At the r²SCAN level, Ag4CuCl5 (R3m) shows a mean electron mass of 0.30 m_e.